crystal & space group & method & remark & enthalpy of formation [eV/atom] \\
\hline
ordered Ta0.75Nb0.25NO & P1, No. 1 & r2SCAN meta-GGA & - & -2.16 \\
Li2GeSSe2 & Imm2, No. 44 & r2SCAN meta-GGA & - & -0.91 \\
Ta2W3Mn & R-3m & r²SCAN+rVV10 & - & 0.05 \\
TlLiRb2I4 & P2/m, No. 10 & DFT (PBEsol) & - & -1.31 \\
NbGaBaO5 & C2/c, No. 15 & r²SCAN+D3(BJ) & doubtful: it includes the strain energy of another functional's geometry & -2.83 \\
Cu2POF5 & Imm2 & SevenNet-0 (machine-learned potential) & - & -1.67 \\
KNaGe2H6 & Pm & DFT-LDA & - & -0.19 \\
Mg3CdO4 & P-6m2 & DFT-LDA & - & -2.46 \\
Bi3Sr4Rb3KAs & I4mm, No. 107 & DFT (PBEsol) & - & -0.70 \\
SnAs2Se4 & R-3m, No. 166 & r²SCAN+rVV10 & - & -0.17 \\
Fe2NiSi & F-43m & HSE06 hybrid DFT & - & -0.33 \\
Ta2IrCo3 & R-3m & HSE06 hybrid DFT & doubtful: the cells may be in different spin or electronic states, so their differences needn't come from the stated change & -0.31 \\
AgPt5 & P4/mmm, No. 123 & RPA@r²SCAN & - & 0.00 \\
Ta2HfC2Si & I4mm & r²SCAN+SOC & - & -0.41 \\
Pb2Hg4Se3S3 & P1 & r2SCAN meta-GGA & - & -0.31 \\
SnLu2MgO6 & R-3, No. 148 & r²SCAN+D3(BJ) & - & -3.05 \\
ZnAu5Ba & I-4m2, No. 119 & PET-OMat-S (machine-learned potential) & - & -0.39 \\
CuC2N3 & Cmcm, No. 63 & r²SCAN+D3(BJ) & - & 0.30 \\
Ga2Cd2S5 & P-3m1, No. 164 & PET-OMAD-S+D3(BJ) (machine-learned potential) & - & -0.70 \\
Pb2Hf2CGe3 & Pmm2, No. 25 & HSE06 hybrid DFT & - & 0.50 \\
ordered Mg2PtSn0.5Ge0.5 & P-6m2, No. 187 & HSE06 hybrid DFT & doubtful: it includes the strain energy of another functional's geometry & -0.64 \\
Ga4N3As & Pmm2 & rMS-RPBEl & doubtful: it includes the strain energy of another functional's geometry & -0.12 \\
CuInW2O8 & C2/c & DFT-LDA & doubtful: it includes the strain energy of another functional's geometry & -2.10 \\
Pt3TeS4Se & R3, No. 146 & r²SCAN+D3(BJ) & - & -0.47 \\
La2In3Ge & Pmm2 & HSE06 hybrid DFT & - & -0.65 \\
SnNiZr & P63mc, No. 186 & HSE06 hybrid DFT & - & -0.70 \\
KScTe2 & P-3m1, No. 164 & PET-OMat-S (machine-learned potential) & - & -1.25 \\
ordered Hf0.25Zr0.75WN & I4mm, No. 107 & DFT-LDA & doubtful: it includes the strain energy of another functional's geometry & -1.37 \\
GaHg2AgSeS3 & Cm, No. 8 & DFT (PBEsol) & - & -0.35 \\
CdNSe2S & P-1, No. 2 & vdW-DF-cx & doubtful: it includes the strain energy of another functional's geometry & 0.10 \\
ZnBa2F6 & P-3m1, No. 164 & r²SCAN+D4 & - & -3.70 \\
Ba2Zn2SiGa & P-6m2, No. 187 & r2SCAN meta-GGA & - & -0.41 \\